First-principles data

When near-interfacial V_O defect with one N atom added, a-SiO2 on a-InGaZnO4, model #2 (in the amorphous InGaZnO4, 1.2 Å away from interface 1) is calculated with TASK (remark: one site in one model; the glass itself may hold the carrier; the defect moves or rebonds away from this site; includes a wider rearrangement of the stack; an unsure charge correction; its depth differs with its charge; the same calculation in HSE06 missed its lab check), the thermodynamic transition level ε(+5/+4) relative to the valence band maximum of amorphous InGaZnO4 is 0.73 eV. We ran HSE06 on near-interfacial V_O in an amorphous La2O3/HfO2 bilayer, both layers amorphous (0.5 Å from interface 1 in a-HfO2, coordinated by 2 Hf and 2 La) (remark: one site in one model) and found that its total spin moment in charge state -2 is 0.00 μ_B and its d_min(Hf–Hf) across the vacancy, q = -2 is 3.14 Å. We ran ωB97M-V//ωB97X-D3(BJ) on the gas-phase dissociative electron attachment e⁻ + IrCp(NCMe) → Ir(NCMe) + Cp⁻ (NCMe: acetonitrile) (remark: not checked against measurements) and found that its thermodynamic threshold energy at 0 K is 2.89 eV. When a suspended 2.05 nm diameter [100]-oriented nanowire of TaP in I41md (modeled as a periodic Ta35P35 cell of 70 atoms) is calculated with RPBE on rescaled r²SCAN geometries (remark: this method missed its lab check on elements' work functions; partly reconstructed from the ideal cut), the electron work function is 3.97 eV. When [Pb(C2H3O2)(OH)(H2O)] dissolved in water (roughly seesaw, singlet, ligand bound by 2 carboxyl O; ligand, in any protonation state: acetate) is calculated with B3LYP-D4/C-PCM with 12 explicit outer waters, the mean lead–carboxyl oxygen bond length is 2.612 Å, the mean lead–oxygen distance for coordinated OH⁻ is 2.259 Å, the mean lead–oxygen distance for inner-sphere water ligands is 2.468 Å, the no. of H-bonds donated to outer H₂O is 3 and the no. of H-bonds accepted from outer H₂O is 5. We ran r²SCAN+rVV10 with HSE06 band edges on a manganese-for-cadmium substitution in wurtzite CdS (remark: this method missed its lab check) and found that its maximum stable charge state, q_max is 1 e and its lowest thermodynamically stable charge state is 0.00 e. We ran HSE06 on r²SCAN geometries on an O atom (bonded to 2 In and 1 Zn; 2.79 Å from the defect) at an O vacancy with one H 3.1 Å away (charge -1; as H on metal; the missing O was bonded to 1 In, 2 Ga and 1 Zn; the metals nearest to the vacant site are Zn at 1.6 Å, In at 2.0 Å, Ga at 2.3 Å, In at 3.2 Å and Ga at 3.4 Å) in amorphous InGaZnO4 of low density (5.24 g/cm³) (remark: such values missed their lab check; a learned potential made the glass; it may ionize in a larger cell; metals trap two of the electrons, and in HSE06 such forms are almost never as stable as charge +1) and found that its ¹⁷O QCC (C_Q) is 4.65 MHz. We ran HSE06 on r²SCAN geometries on an O atom (of a hydroxyl; neighbours In at 2.11 Å (which has 6 O), In at 2.29 Å (6 O), In at 2.38 Å (6 O); H at 0.980 Å; 0.98 Å from the defect) at interstitial H (charge +1; as a hydroxyl; nearest metals In at 2.4 Å, In at 2.6 Å, In at 2.7 Å, Ga at 2.8 Å and Ga at 2.8 Å) in amorphous phase of In-Ga-Zn-O with 4:1:1 cation stoichiometry (remark: such values missed their lab check; a learned potential made the glass; includes a lasting rearrangement of the glass) and found that its ¹⁷O QCC (C_Q) is -5.16 MHz and its quadrupole asymmetry parameter η is 0.55. When a silver–vacancy defect pair (Ag_Zn–v_O) in wurtzite ZnO in P63mc (charge 0, spin 1/2, about Cs symmetry, nucleus: Zn with 3 O at 1.93 to 1.94 Å, 2.79 Å from the atom with the most spin) is calculated with DD-PBE0 on HSE06 geometries (remark: this charge is never the stable one; the isotropic part lacks core polarization), the a_iso(⁶⁷Zn) is 47.1 MHz and the ⁶⁷Zn anisotropic hyperfine constant b (A∥ = a + 2b) is 6.00 MHz. We ran r2SCAN on Ti5Si3 in P63/mcm (Mn5Si3-type, uniaxial tension along [2-1-10], other stress components relaxed) (remark: run without spin, though a magnetic state lies lower at the highest stress) and found that its transverse strain ε_[0001] under an applied tensile strain of 15% is -1.3 %, its transverse strain ε_[0001] under an applied tensile strain of 17.5% is -1.5 %, its transverse strain ε_[0001] under an applied tensile strain of 20% is -1.5 % and its transverse strain ε_[0001] under an applied tensile strain of 22.5% is -1.4 %. When interstitial O in zinc-blende ZnSe in F-43m is calculated with r2SCAN (remark: the spin is unsure; a lower state may be missing), the number of unpaired electrons per defect of charge +1 is 1, the number of unpaired electrons per defect of charge 0 is 0.0, the number of unpaired electrons per defect of charge -2 is 0.0 and the local magnetic moment on the O atom in charge state +1, within its PAW sphere is 0.13 μ_B. We ran rev-vdW-DF2 on an ordered monolayer of the alcohol C18H38O (R-OH → RO* + H*, R = octadecyl, H* on a surface anion) on uncovered (110) surface of TiO2 with the rutile structure (molecules packed at 3.49 per nm², 2 to a cell) (remark: sensitive to the slab's thickness; protons moved, so the layer isn't quite the equation's product) and found that its number of gauche torsions along the tails, N_g is 0 per cell, its average number of bonds to the surface is 1 per molecule and its mean bond length between adsorbate O and surface Ti is 2.08 Å. When the reaction WCl4* → WCl3* + Cl* (further dissociation; following WCl5 → WCl4* + Cl*; the grafted W is bonded to four Co of the surface) on Co(0001) clean surface (periodic surface cell, 0.84 nm²) is calculated with r²SCAN+rVV10 (remark: not checked against measurements), the energy barrier is 0.30 eV and the reverse barrier from an intermediate is 0.42 eV. We ran G0W0@ωB97X-D3(BJ)//ωB97X-D3(BJ) on gaseous VO(OH)2 (name: dihydroxooxovanadium) (remark: not checked against measurements) and found that its E_B of occupied level 7 (numbered from the HOMO, degenerate levels grouped) is 13.1 eV, its E_B of occupied level 8 (numbered from the HOMO, degenerate levels grouped) is 13.8 eV, its E_B of occupied level 9 (numbered from the HOMO, degenerate levels grouped) is 17.3 eV, its E_B of occupied level 10 (numbered from the HOMO, degenerate levels grouped) is 28.1 eV and its E_B of occupied level 11 (numbered from the HOMO, degenerate levels grouped) is 30.8 eV. When the gas-phase dissociative electron attachment e⁻ + Hf(SiH3)(NMe2)3 → Hf(SiH3)(NMe2)2⁻ + NMe2 is calculated with B2GP-PLYP-D3(BJ)//ωB97X-D3(BJ) (remark: not checked against measurements; a ground state's spin is unsure), the thermodynamic threshold energy at 0 K is 4.19 eV. We ran r2SCAN on Ge (Fd-3m) with Ti on 1.56% of the Ge sites (6.8×10²⁰ cm⁻³) (periodic array of neutral dopants, at the undoped r2SCAN lattice, no spin-orbit coupling, conduction band edge taken at L) (remark: not checked against measurements) and found that its ΔE_V on doping (host-core aligned) is -0.164 eV, its valence-band-edge spectral weight after doping is 84 %, its fraction of the valence band edge state on titanium is 9.8 %, its CBM shift upon doping, with host-core alignment is 0.071 eV, its band-unfolding weight of the CBM state is 86 % and its Ti contribution to the conduction band minimum is 0.3 %.